Formula; Space group; Theory; Remark; Formation energy from the elements [eV/atom]
orthorhombic Ni2 Pt1 Ti1; Cmcm, #63; DFT-LDA; doubtful: it includes the strain energy of another functional's geometry; -0.7
NbTiSi2; Amm2; r²SCAN+SOC; -; -0.7
orthorhombic Ag1 Cu1 Hf1 Se3; Cmcm, #63; PET-OMAD-S (machine-learned potential); -; -0.7
tetragonal Cl4 Pd1 Sr1; I4/mcm, #140; PET-OMat-S+D3(BJ) (machine-learned potential); -; -1.7